Simulation summary

According to r2SCAN meta-GGA, MgAl2SiN4 (space group Pc, No. 7) has a bulk modulus of 199 GPa.